the reaction AlCl3* → AlCl2* + Cl* on Al-terminated RuAl(100) precovered with 1.9 chd per nm², 1.61 nm² cell, chd: 1,3-cyclohexadiene by RPBE//rev-vdW-DF2 (remark: the saddle has no imaginary mode on a rigid slab) => intrinsic activation energy of the surface step, from the adsorbed reactant 0.57 eV, saddle-point energy with respect to the gaseous reactant -0.83 eV
the reaction CH3CH2I* → CH3CHI* + H* on Ir(111) precovered with 7.8 Cl per nm², 1.03 nm² cell by rev-vdW-DF2 (remark: this method missed its lab check on clean surfaces' barriers; the barrier may be too high, as the path starts above the reactants' lowest state; the layer rearranges into a higher form than its reference, and a lower one may exist; the search may have missed a lower arrangement of the layer) => intrinsic activation energy of the surface step, from the adsorbed reactant 1.50 eV, reverse reaction barrier with respect to separately adsorbed products 0.79 eV, saddle-point energy with respect to the gaseous reactant 1.03 eV, change in apparent activation energy relative to the clean surface, both measured from the gas phase 1.40 eV